Computed values

Task: estimate the LDA result for the (001) facet of Mo₄V (C2/m) (10.7 Å film) (remark: doubtful: it includes the strain energy of another functional's geometry).
Answer: specific surface energy 3.53 J m⁻²

Task: estimate the MACE-MPA-0 (machine-learned potential) result for the (112̄0) facet of CuLuO₂ (R3̄m) (6.8 Å film).
Answer: specific surface energy 1.01 J m⁻²